AuPt6Cr (No. 123), ferromagnetic order
functional: DFT-r2SCAN
net magnetization: 0.35 Bohr magnetons per atom

Sn3Au3CoIn2 (No. 156)
functional: vdW-DF2
remark: not the ground state
electronic density of states near the Fermi level (within about 0.2 eV): 0.648 states/eV per atom
spin polarization near the Fermi level: -47.41 %
largest atomic spin magnetic moment: 1.601 μ_B